Within RPBE, the Nb–vacancy pair in fcc Ag (ground-state configuration along the migration path) is found to have a solute local moment of 1.6 μB and a ΔM_tot (defective minus pristine cell) of 2.5 μB.